DFT results

PET-OMat-S (machine-learned potential) predicts that CaCdMg2SeTe3 in P1 has a formation energy of -0.93 eV per atom.